First-principles data

Hf4Se8Te2Ti in P3m1
functional: v2-sregTM
electronic density of states near the Fermi level (within about 0.4 eV): 0.270 states/eV per atom

CoPd4In3 in P2/m, -0.8% biaxial strain in the (001) plane
functional: DFT-HSE06
electronic density of states near the Fermi level (within about 0.4 eV): 0.275 states/eV per atom
largest local magnetic moment (spin contribution): 1.993 μB

Au3Ta in Pmmn
functional: DFT-r2SCAN
electronic density of states near the Fermi level (within about 0.4 eV): 0.369 states/eV per atom

Co2Cu2Ni in P-1, P-1 order with 61% unlike pairs
functional: DFT-HSE06
electronic density of states near the Fermi level (within about 0.4 eV): 0.263 states/eV per atom
spin polarization near the Fermi level: -24.41 %
largest local magnetic moment (spin contribution): 2.218 μB

S6Te2W3Zr in Imm2, -1% [001] uniaxial strain
functional: optB88-vdW
electronic density of states near the Fermi level (within about 0.4 eV): 0.422 states/eV per atom

Au8Fe3 in C2/m, in the ferromagnetic phase
functional: mBEEF
remark: doubtful: the average over energy may be far from the value at the Fermi level itself, and can even change the other way
electronic density of states near the Fermi level (within about 0.4 eV): 0.522 states/eV per atom

Bi8O8Te3S in P4/mmm, +4.5% shear strain between [110] and [001]
functional: DFT-PBEsol
electronic density of states near the Fermi level (within about 0.4 eV): 0.042 states/eV per atom
E(ε) − E(0): 2.796 meV atom⁻¹
shearing stress (τ): 1.076 GPa

Hf3N6VZr2 in P3m1, +2% (0001) biaxial strain
functional: DFT-PBEsol
electronic density of states near the Fermi level (within about 0.4 eV): 0.433 states/eV per atom
E(ε) − E(0): 15.67 meV atom⁻¹
mean in-plane stress (negative in compression): 10.87 GPa